DFT results

1. Nb₃Si₂ (space group No. 127), tantalum substituting for niobium (Ta_Nb) (6-fold site), 1 of 18 replaced: r²SCAN+SOC electronic density of states near the Fermi level (within about 0.4 eV) 0.539 states/eV per atom
2. Sc3NiAu2 (space group P4/mmm): LDA electronic density of states near the Fermi level (within about 0.4 eV) 0.847 states/eV per atom